Simulation summary

Formula	System	Method	Remark	Energy of the substitutional B above the most stable state of B there [eV]	Energy of the interstitial B above the most stable state of B there [eV]
B diffusion along the coincidence interface of Cu(111) with β-Si3N4(0001)	matched at 9:1 surface cells, rotated by 0°, Si3N4 strained by -0.3% and -0.3%	RPBE	the same calculation in r2SCAN missed its lab check; an idealized interface	0.26	0.00